crystal; symmetry; case; functional; E_vac − E_CBM [eV]
ZnBeSTe; R3m; (11-20) slab, 7.8-Å-thick slab; HSE06@PBE; 3.0
Pb4S3O; -; 2D sheet; GGA-PBE; 2.9